Computed values

## WF₆ adsorbed on the α-quartz SiO₂(0001) surface bearing 9.7 F atoms per nm², not dissociated, surface concentration 0.70E14 cm-2
r2SCAN+rVV10 results
shortest nonbonded W···F distance between adsorbate W and surface F: 3.49 Å
largest-magnitude change in W-F bond length on adsorption (signed): 0.005 Å